DFT results

At the r2SCAN+rVV10+SOC level, HfTaS2Se2 [C2/m] shows a formation energy per atom of -1.4 eV/atom.

At the r2SCAN+D3(BJ)-ATM level, monoclinic Ca2AlF8 [C2/m, No. 12] shows a formation energy per atom of -3.7 eV/atom.

At the PBEsol level, orthorhombic Ba2SrAu3Zn6Ga3 [Fmm2, No. 42] shows a formation energy per atom of -0.4 eV/atom.

At the rVV10 level, Cu4Zn2TiGeS8 [Pm] (remark: doubtful: it includes the strain energy of another functional's geometry) shows a formation energy per atom of -0.7 eV/atom.

At the HSE06 level, monoclinic NiAgCu2Al6 [Cm, No. 8] (remark: doubtful: it includes the strain energy of another functional's geometry) shows a formation energy per atom of -0.3 eV/atom.

According to WC, paraelectric BaAl2O4 (remark: doubtful: it includes the strain energy of another functional's geometry) has a formation energy per atom of -3.1 eV/atom. As measured, BaAl2O4 (P63) has a formation enthalpy of -557.88 kcal/mol (298 K).

At the r2SCAN level, MgPd5Al4 [P4/mmm] shows a formation energy per atom of -0.9 eV/atom.

At the PET-OMAD-S (machine-learned potential) level, cubic In2Ge [Fm-3m, No. 225] shows a formation energy per atom of 0.1 eV/atom.

According to r2SCAN, monoclinic IrRhP4 [Pc, No. 7] has a formation energy per atom of -0.8 eV/atom.

According to r2SCAN, Ti8GaC4 [I4/m] has a formation energy per atom of -0.8 eV/atom.

According to PBEsol, rhombohedral Lu8O8H7F [R3m, No. 160] has a formation energy per atom of -2.5 eV/atom.

At the LDA level, YCuSe2 [P2/m] (remark: doubtful: it includes the strain energy of another functional's geometry) shows a formation energy per atom of -1.2 eV/atom.